Computed values

1. La3NbO7 (Cmcm, no. 63), V_Nb^{0}, Nb-rich growth conditions: r2SCAN meta-GGA unrelaxed E_form 18.83 eV, change in net magnetic moment 1 μB
2. C12H11CdCl2N5O3 (P-1, no. 2), V_Cd^{0}, Cd-rich growth conditions: r2SCAN+rVV10 unrelaxed E_form 6.50 eV
3. zincblende Ge0.5Si0.5, V_Si^{0}, Si-rich growth conditions: r2SCAN meta-GGA unrelaxed E_form 3.31 eV, change in net magnetic moment 0.0 μB
4. La2RuRh3Si4 (P-4m2, no. 115), V_Ru^{0}, Ru-rich growth conditions: r2SCAN meta-GGA unrelaxed E_form 2.62 eV, change in net magnetic moment 0.0 μB
5. Li2Pr2Ge3 (Cmcm, no. 63), V_Pr^{0}, 4c site (0, 0.34, 0.25), under Pr-rich conditions: r2SCAN meta-GGA unrelaxed E_form 3.98 eV
6. RbYbSb (P4/nmm, no. 129), V_Rb^{0}, Rb-rich growth conditions: r2SCAN+rVV10 unrelaxed E_form 1.12 eV
7. AgCd2AlSe4 (I-42m, no. 121), V_Cd^{0}, Cd-rich growth conditions: r2SCAN+rVV10 unrelaxed E_form 3.65 eV, change in net magnetic moment 1.9 μB
8. Sr2Ta2O7 (Cmc21, no. 36), V_Ta^{0}, Wyckoff position 4a at (0, 0.34, 0.49), Ta-rich limit: r2SCAN meta-GGA unrelaxed E_form 20.19 eV, change in net magnetic moment 1 μB
9. Ca2ZnAsP (Cmc21, no. 36), V_Ca^{0}, Wyckoff position 4a at (0, 0.03, 0), Ca-rich limit: r2SCAN meta-GGA unrelaxed E_form 4.61 eV, change in net magnetic moment 0.0 μB
10. Ba2Cu2P2Te2O13 (C2/c, no. 15), V_Te^{0}, Te-rich growth conditions: r2SCAN meta-GGA unrelaxed E_form 8.72 eV, change in net magnetic moment 2 μB
11. BaTiSe3 (P63/mmc), neutral Ba vacancy, Ba-rich: r2SCAN+rVV10 (remark: Another defect let the crystal relax to a form that is 11 meV per atom lower, so the crystal is unstable at 0 K, and these numbers are for the undistorted form) unrelaxed E_form 6.63 eV, change in net magnetic moment 0.0 μB
12. Ca2MnIr3Ge4 (P-4m2, no. 115), V_Ge^{0}, germanium-rich environment, lattice site 1d at (x, y, z) = (0, 0, 0.5): r2SCAN meta-GGA unrelaxed E_form 1.86 eV, change in net magnetic moment 0.6 μB